Computed values

Compound, Case, Functional, Shortest bond from adsorbate In to surface W [Å]
"InMe3 adsorbed on bare WC(0001), ending in W", "coverage 1.14 per nm², reacted: split into InCH3 (on W) and 2 × CH3 (on W), 2 In-C bonds opened", vdW-DF2, 2.74